PET-OMat-S (machine-learned potential) gives the Au-Cu-Ni-Sn compound AuCuNiSn (Ama2, no. 40) (remark: without LO-TO splitting) a highest-frequency Γ mode without LO–TO splitting of 198 cm^-1.

optB88-vdW predicts that the magnesium tungsten oxide Mg$_3$WO$_6$ (R3, no. 146) (remark: without LO-TO splitting) has a highest-frequency Γ mode without LO–TO splitting of 790 cm^-1.

PBEsol gives Be$_2$Zn$_3$S$_4$Te (R3m, no. 160) (remark: without LO-TO splitting) a highest-frequency Γ mode without LO–TO splitting of 621 cm^-1.

MACE-MPA-0 (machine-learned potential) gives the Mn-Ni-Ir compound Mn$_4$NiIr$_3$ (I4/mmm, no. 139) (remark: without LO-TO splitting) a highest-frequency Γ mode without LO–TO splitting of 281 cm^-1.